Simulation summary

compound & space group & functional & calculated E$_{g}$ (direct) [eV] \\
\hline
Mg$_{2}$GeSiN$_{4}$ & Pc & HSE06@PBE & 4.793 \\